Calculated properties

According to HISS, C substituting for Si close to the interface between SiO2 and 4H-SiC(1-100) (4H-SiC side of interface 2, 1.3 Å deep, C_3O_1 site) (remark: one site in one model; one charge is only metastable; the same calculation in HSE06 missed its lab check) has a transition level above valence band of 4H-SiC (0/-1) of 4.36 eV, a transition level above valence band of 4H-SiC (0/-2) of 4.22 eV and a transition level above valence band of 4H-SiC (-1/-2) of 4.07 eV.